Simulation summary

## Cd4O8SiSn (No. 82)
TASK results
CBM effective mass: 0.32 mₑ

## C2GeSi3 (No. 44)
MACE-MPA-0 (machine-learned potential) results
incompressibility: 154 GPa

## Te4TiZr (No. 10), -1% uniaxial strain along [001]
HSE06+D3(BJ) results
remark: doubtful
density of electronic states g(E) within roughly 0.2 eV on either side of the Fermi level: 0.246 states/eV per atom

## NbS (No. 187), +1% biaxial strain in the (10-10) plane
GGA-PBEsol results
remark: without LO-TO splitting
highest Γ-point phonon frequency: 364 1/cm